Simulation summary

With r²SCAN on r²SCAN+rVV10 geometries, we obtain for an Al atom (bonded to 3 C, and to 3 W of the surface) of intact adsorbed AlMe3 on adsorbate-free W(110) (surface coverage 0.88 nm⁻²) (remark: at best metastable, as a reacted form is lower) a Bader charge of Al (ground state) of 2.20 e, a Bader charge of Al (with the core hole, counting its charge) of 1.52 e and an adsorbate's gain of Bader electrons with the core hole (which overstates the charge transfer) of 1.29.